DFT results

We ran r2SCAN+D3(BJ) on Bi7SbO12 (P1) (remark: doubtful: it includes the strain energy of another functional's geometry) and found that its E_mix (ref. Bi2O3 and Sb2O3, both Pccn) is -2.7 meV per atom.